CaAuAs in P-62m | LDA (VWN) (remark: doubtful: it includes the strain energy of another functional's geometry) | energy relative to the P-6m2 structure -6.49 meV/atom